Simulation summary

hafnia (HfO$_2$) in No. 29, In$_{\mathrm{Hf}}$ defect, lowest-energy structure taken separately for each charge / hybrid DFT (HSE06) (remark: not checked against measurements) / change in charged-state formation energy at E$_F$ = VBM, q = -1, hydrostatic ΔV/V = -1.5%: 79 meV / change in charged-state formation energy at E$_F$ = VBM, q = -1, hydrostatic ΔV/V = +1.5%: -76 meV / formation energy at -2% (001) biaxial strain relative to the unstrained crystal, charge state -1, Fermi level at the valence band maximum: 86 meV / formation energy at +2% (001) biaxial strain relative to the unstrained crystal, charge state -1, Fermi level at the valence band maximum: -119 meV / change in defect formation energy at -1% strain under uniaxial stress along [100], charge state -1, Fermi level at the VBM: 0 meV / change in defect formation energy at +1% strain under uniaxial stress along [100], charge state -1, Fermi level at the VBM: -3 meV
diamond cubic Si in Fd-3m, Ga on Si's site next to In on Si's site, in its lowest form at each charge / hybrid DFT (HSE06) / formation energy relative to the unstrained crystal at -1.5% hydrostatic volume strain, defect charge 0: 148 meV / formation energy relative to the unstrained crystal at +1.5% hydrostatic volume strain, defect charge 0: -148 meV / E$_f$(ε) − E$_f$(0) for charge state q = 0, biaxial strain ε = -2% in the (001) plane, most favorable orientation: 180 meV / E$_f$(ε) − E$_f$(0) for charge state q = 0, biaxial strain ε = +2% in the (001) plane, most favorable orientation: -294 meV / change in defect formation energy at -1% strain under uniaxial stress along [110] for charge state 0, most favorable orientation: -3 meV / change in defect formation energy at +1% strain under uniaxial stress along [110] for charge state 0, most favorable orientation: -104 meV